Sn$_{8}$IrCoRu$_{2}$Ca$_{4}$ (Cm, monoclinic)
functional: optB88-vdW
remark: doubtful: it includes the strain energy of another functional's geometry
ΔE$_{mix}$ vs. Amm2 Ca$_{2}$RuIrSn$_{4}$ and Amm2 Ca$_{2}$RuCoSn$_{4}$: -0.157 meV/atom